[r²SCAN] Ta3Si [P4_2/n], dilute limit of Li doping: solution energy of Li on the Si site = 1.89 eV, solution energy of Li on the Si site at saturation = 1.89 eV, Li_Si defect relaxation volume ΔV_rel = -0.7 Å3, binding energy between a vacancy and substitutional lithium on the silicon site = 0.10 eV